Computed values

DFT (r2SCAN) run on Lu2ReRu3 (P63/mmc), (21-30) slab finished: work function = 3.62 eV
DFT (r2SCAN) run on Mo3N3H (P321), (0001) slab finished: work function = 3.04 eV
DFT (r2SCAN) run on PaPtAl (F-43m), (210) slab finished: work function = 3.91 eV
DFT (r2SCAN) run on Nb6O (P42/mnm), (113) slab finished: work function = 4.26 eV
DFT (r2SCAN) run on Zr2Re3Os (R-3), (11-20) surface finished: work function = 3.93 eV
DFT (r2SCAN) run on WAlGe (Fdd2), (010) slab finished: work function = 4.38 eV
DFT (r2SCAN) run on Zr3Mo2Si3C (P63/mcm), (0001) slab finished: work function = 3.68 eV
DFT (r2SCAN) run on Ni5Ge3 (C2/c), (131) slab, without spin polarization finished: work function = 4.89 eV
DFT (r2SCAN) run on Co7Al (Fm-3m), (110) slab finished: work function = 4.53 eV
DFT (r2SCAN) run on Os2IrP6 (Pnnm), (102) slab finished: work function = 5.09 eV
DFT (r2SCAN) run on Hf3Ge (P42/n), (111) slab finished: work function = 3.99 eV
DFT (r2SCAN) run on Pt4Cu2ZnAl (P4/mmm), (112) slab finished: work function = 5.09 eV
DFT (r2SCAN) run on TaPt3 (P21/m), (100) slab finished: work function = 5.18 eV
DFT (r2SCAN) run on W2SiB2 (Pmmn), (112) slab finished: work function = 4.75 eV
DFT (r2SCAN) run on HfCoAs (Pnma), (210) slab, without spin polarization finished: work function = 4.14 eV
DFT (r2SCAN) run on Pa3O (Immm), (031) slab finished: work function = 3.16 eV
r2SCAN+rVV10 run on Er2NiRhSb2 (P-4m2), (112) slab, without spin polarization finished: work function = 3.82 eV
DFT (r2SCAN) run on Zr2Fe2GeSi (Pmma), (001) slab finished: work function = 2.85 eV
r2SCAN+rVV10 run on Rb3Sc8S12 (C2/m), (001) slab finished: work function = 2.28 eV
DFT (PBEsol) run on VW (Pm-3m), (310) slab finished: work function = 4.02 eV
DFT (r2SCAN) run on B2 TiRu (Pm-3m), (100) surface finished: work function = 3.17 eV
DFT (PBEsol) run on WSi2 (tungsten silicide) (C2/m), (010) slab finished: work function = 4.39 eV [measured: WSi2 (I4/mmm): work function = 4.62 eV]
DFT (r2SCAN) run on Ti3CN2 (I4/mmm), (110) slab finished: work function = 3.16 eV
DFT (r2SCAN) run on Ta2ReCo (Fm-3m), (111) slab finished: work function = 3.97 eV
DFT (r2SCAN) run on Sr3Ca3RhPd2 (Pnma), (001) slab finished: work function = 2.54 eV
DFT (r2SCAN) run on Ac3GeS2 (Immm), (105) surface finished: work function = 2.30 eV
DFT (PBEsol) run on LiTiPt2 (Fm-3m), (331) slab finished: work function = 4.19 eV
DFT (r2SCAN) run on LaSi2 (lanthanum disilicide) (P42/mmc), (112) slab finished: work function = 3.69 eV
DFT (PBEsol) run on Heusler Au2CuAl, (211) slab finished: work function = 4.78 eV
DFT (r2SCAN) run on MgIr2O6 (P42/mnm), (110) slab finished: work function = 6.16 eV
DFT (r2SCAN) run on Zr3Zn17 (Im-3), (211) surface finished: work function = 4.07 eV
DFT (PBEsol) run on CaNi4B (P6/mmm), (10-11) slab, without spin polarization finished: work function = 3.73 eV